Calculated properties

When USiS (space group P4/nmm, #129) is calculated with r2SCAN, the average DOS within approximately ±0.2 eV of the Fermi level is 0.972 states/eV per atom, the spin polarization near E_F is 81.70 % and the largest local magnetic moment (spin contribution) is 2.211 Bohr magnetons.
We ran rVV10 on C18H12CuS12 (space group P-1, #2) (+1.5% biaxial strain in the (010) plane, other dimensions held) and found that its average DOS within approximately ±0.4 eV of the Fermi level is 0.146 states/eV per atom, its strain energy is 1.134 meV per atom and its average in-plane stress (tensile positive) is 0.891 GPa.